Y6Ge2Se3S (P-1), neutral S-on-Ge antisite, 36-atom cell, from the pure elements | r2SCAN+SOC (remark: doubtful: it includes the strain energy of another functional's geometry) | formation energy -2.12 eV
NbTaW₆ (Cmmm), neutral W-on-Ta antisite defect, 32-atom cell, from the pure elements | DFT-PBEsol | formation energy 0.22 eV